Computed values

We ran HSE06 on rhombohedral zinc orthogermanate and found that its E_f is -1.67 eV/atom.